First-principles data

Compound	System	Functional	Remark	Result
methylated amorphous SiO2 with 2.8 × 10¹⁴ Si-CH3/cm² and 1.4 × 10¹⁴ OH/cm² (SiOCH model)	reaction O-H* + Ta(NtBu)(NMe2)3 → O-Ta(NHtBu)(NMe2)3* (Ta(NtBu)(NMe2)3 = (tert-butylimido)tris(dimethylamido)tantalum) at a full inhibitor layer of (dimethylamino)trimethylsilane (bound by SiMe3(NMe2) + H* → SiC3H9* + C2H7N; 0.7 per nm²), A = 1.45 nm² per cell	r2SCAN+rVV10	one patch of a glass that a learned potential made; the slab may have a lower form	Bader partial charge on the reacting O atom in the transition-state structure -1.53 e; Bader partial charge on the reacting H atom in the transition-state structure 0.55 e; Bader partial charge on the reacting Ta atom in the transition-state structure 2.61 e; Bader partial charge on the reacting N atom in the transition-state structure -1.37 e
amorphous Al2O3 surface bearing 7.2 OH groups per nm²	reaction O-[C3H9Si]* + Mo(MeCp)(CO)2(NO) → O-Mo(CO)2(NO)* + [C3H9Si]MeCp (Mo(MeCp)(CO)2(NO) = dicarbonyl(methylcyclopentadienyl)(nitrosyl)molybdenum) at a full inhibitor layer of (dimethylamino)trimethylsilane (bound by SiMe3(NMe2) + H* → SiC3H9* + C2H7N; 2.7 per nm²), less one molecule per cell,, A = 1.11 nm² per cell	r2SCAN+rVV10	one patch of a glass that a learned potential made; the slab has a lower form	Bader partial charge on the reacting O atom in the transition-state structure -1.61 e; Bader partial charge on the reacting Si atom in the transition-state structure 2.90 e; Bader partial charge on the reacting Mo atom in the transition-state structure 1.68 e; Bader partial charge on the reacting C atom in the transition-state structure -0.33 e
amorphous HfO2 with 6.7 OH per nm²	reaction O-[C3H9Si]* + HfCp2Me2 → O-Hf(C5H5)2Me* + [C3H9Si]Me (HfCp2Me2 = bis(cyclopentadienyl)dimethylhafnium) at a full inhibitor layer of (dimethylamino)trimethylsilane (bound by SiMe3(NMe2) + H* → SiC3H9* + C2H7N; 2.5 per nm²), less one molecule per cell,, 1.19 nm² cell	r2SCAN+rVV10	an unconfirmed saddle; one patch of a glass that a learned potential made	Bader partial charge on the reacting O atom in the transition-state structure -1.53 e; Bader partial charge on the reacting Si atom in the transition-state structure 2.94 e; Bader partial charge on the reacting Hf atom in the transition-state structure 2.24 e; Bader partial charge on the reacting C atom in the transition-state structure -0.54 e